formula  system  functional  remark  result
a-InGaZnO4 model prepared by cooling at 3 K/ps  O atom (bonded to 2 In and 1 Ga at 1.83 to 2.12 Å), defect-free, quenched sample 2  HSE06 on r2SCAN geometries  such values missed their lab check; a learned potential made the glass  ¹⁷O quadrupole coupling constant (C_Q) 5.85 MHz
amorphous mixed oxide of indium, gallium and zinc in the atomic proportions 2:1:3  O atom (bonded to 1 In, 1 Ga and 1 Zn at 1.85 to 2.12 Å), defect-free, quenched sample 1  DFT (r2SCAN)  such values missed their lab check; a learned potential made the glass  ¹⁷O quadrupole coupling constant (C_Q) 4.34 MHz; quadrupolar asymmetry 0.59